First-principles data

α-cristobalite SiO2(101) surface with 4.9 single silanol groups per nm², band of the bend of OH bonded to Ga and Hf (mixed with the Hf-O stretch of O bonded to Ga and Hf; Hf-O stretch of OH bonded to Hf; one mode per cell) at the reacting site after the step Hf-O-H* + GaMe3 → Hf-O-GaMe2* + CH4 (earlier: HfCl4 binds at O-H and loses Cl as HCl, then H2O replaces the grafted group's Cl with OH, releasing HCl (three times)), computational cell 1.6 nm² in area by r2SCAN+rVV10 (remark: the product may have lower forms) => assigned motion's contribution to the vibrational band 37 %